Simulation summary

| Crystal | Space group | Case | Theory | Remark | Result |
|---|---|---|---|---|---|
| LaZn₂In | - | (001) thin film, about 8 Å thick (on the ordered crystal's own axes), with Cd for the outermost In | DFT-HSE06 | - | density of states within about 0.2 eV of the Fermi level 0.528 states/eV per atom |
| MgRh4Zn3 | R-3m | (11-20) surface, 10.6 Å film | DFT-HSE06 | - | density of states within about 0.2 eV of the Fermi level 0.406 states/eV per atom |
| (112̄0)-oriented SrCaRhGa surface | No. 160 | 8.5 Å film | DFT-r2SCAN | doubtful | density of states within about 0.2 eV of the Fermi level 0.620 states/eV per atom |
| MgLaZnIn2 | I-4m2 | (100) surface, 6.7 Å film | DFT-r2SCAN | - | density of states within about 0.2 eV of the Fermi level 0.623 states/eV per atom |
| (101)-oriented Ti₅Sb₃ surface | No. 140 | 9.6 Å film | DFT (LDA) | - | density of states within about 0.2 eV of the Fermi level 1.112 states/eV per atom |
| LaSc2Ga2 | I4/mmm | (100) surface, 4.4 Å film | DFT-r2SCAN | - | density of states within about 0.2 eV of the Fermi level 1.123 states/eV per atom |
| ZrCl | P-3m1 | sheet, 3 layers | DFT (LDA) | - | density of states within about 0.2 eV of the Fermi level 0.563 states/eV per atom |
| alpha-ruthenium triiodide | No. 148 | 2D sheet, 1 layer | rVV10 | - | density of states within about 0.2 eV of the Fermi level 1.545 states/eV per atom |
| (100)-oriented Ru₂Rh₃Pt₄ surface | No. 12 | 16.4 Å film | r2SCAN+SOC | - | density of states within about 0.2 eV of the Fermi level 1.335 states/eV per atom |
| (112̄0)-oriented Au₂Zn₃ surface | No. 164 | 8.6 Å film | DFT-HSE06 | doubtful | density of states within about 0.2 eV of the Fermi level 0.262 states/eV per atom |
| (100)-oriented RhPt₂Zn surface | No. 139 | 5.8 Å film | WC | - | density of states within about 0.2 eV of the Fermi level 0.982 states/eV per atom; largest spin moment on one atom 0.002 μB |
| TaNbCSe₂ | No. 156 | 2D sheet, 1 layer | rev-vdW-DF2 | doubtful | density of states within about 0.2 eV of the Fermi level 0.230 states/eV per atom |
| (110)-oriented MnRuCoGa surface | No. 216 | 6.1 Å film | DFT-HSE06 | - | density of states within about 0.2 eV of the Fermi level 0.297 states/eV per atom; spin polarisation near the Fermi level 8.90 %; largest spin moment on one atom 4.134 μB |
| Sn₃CuO₄ | No. 38 | 2D sheet, 1 layer | MS-PBEl | - | density of states within about 0.2 eV of the Fermi level 0.092 states/eV per atom |
| (112̄0)-oriented Nb₄InB₂P surface | No. 187 | 6.5 Å film | DFT-r2SCAN | - | density of states within about 0.2 eV of the Fermi level 0.439 states/eV per atom |
| (100)-oriented YCuAs₂ surface | No. 139 | 5.8 Å film | DFT-HSE06 | - | density of states within about 0.2 eV of the Fermi level 0.312 states/eV per atom |
| (001)-oriented RhPt₂Bi₄ surface | No. 12 | 6.1 Å film | DFT-PBEsol | doubtful | density of states within about 0.2 eV of the Fermi level 0.684 states/eV per atom |
| Pd₃Te₂ | - | (010) thin film, about 11 Å thick, with Se for the outermost Te | GAM | - | density of states within about 0.2 eV of the Fermi level 0.636 states/eV per atom |
| La3Pt2Cu4 | - | (001) film, about 8 Å thick ({10-11} on the underlying hexagonal axes), with Ag for the outermost Cu | DFT-r2SCAN | - | density of states within about 0.2 eV of the Fermi level 0.577 states/eV per atom |
| (112̄0)-oriented TaNiSi surface | No. 166 | 7.7 Å film | DFT-PBEsol | - | density of states within about 0.2 eV of the Fermi level 0.779 states/eV per atom |
| Pt₄NiAg | No. 123 | - | HSE03 | - | density of states within about 0.2 eV of the Fermi level 0.470 states/eV per atom; spin polarisation near the Fermi level -25.75 %; largest spin moment on one atom 1.279 μB |
| (100)-oriented Ir₅Pt surface | No. 65 | 3.8 Å film | vdW-DF-cx | - | density of states within about 0.2 eV of the Fermi level 1.830 states/eV per atom |
| (010)-oriented La₃Rh₂In₃ surface | No. 12 | 7.2 Å film | DFT-HSE06 | - | density of states within about 0.2 eV of the Fermi level 0.582 states/eV per atom |
| (010)-oriented Cr₄Ni surface | No. 69 | 7.7 Å film | HSE12 | - | density of states within about 0.2 eV of the Fermi level 0.558 states/eV per atom |
| RhCo4Al5 | P4/mmm | (101) surface, 11.2 Å film | DFT-r2SCAN | - | density of states within about 0.2 eV of the Fermi level 0.332 states/eV per atom; spin polarisation near the Fermi level 27.39 %; largest spin moment on one atom 1.806 μB |
| ZrPd₂Au | No. 139 | - | r2SCAN+SOC | - | density of states within about 0.2 eV of the Fermi level 0.324 states/eV per atom; mean Fermi velocity 5.898 10⁵ m/s |
| (110)-oriented MgHfPtZn surface | No. 216 | 4.5 Å film | DFT (LDA) | - | density of states within about 0.2 eV of the Fermi level 0.751 states/eV per atom |
| (010)-oriented MnFeGe surface | No. 59 | 7.5 Å film | DFT (LDA) | - | density of states within about 0.2 eV of the Fermi level 1.066 states/eV per atom; spin polarisation near the Fermi level -40.79 %; largest spin moment on one atom 3.410 μB |
| MgTiCuIn | - | (110) thin film, about 11 Å thick | HSEsol | - | density of states within about 0.2 eV of the Fermi level 0.689 states/eV per atom |
| Hf₄SnC₂Se | No. 187 | - | optPBE-vdW | - | density of states within about 0.2 eV of the Fermi level 0.322 states/eV per atom |
| (112̄0)-oriented PdNiAuIn₂ surface | No. 156 | 4.3 Å film | DFT-HSE06 | doubtful | density of states within about 0.2 eV of the Fermi level 0.423 states/eV per atom |
| (101)-oriented Sc₂BiO₂ surface | No. 139 | 3.5 Å film | WC | - | density of states within about 0.2 eV of the Fermi level 0.310 states/eV per atom |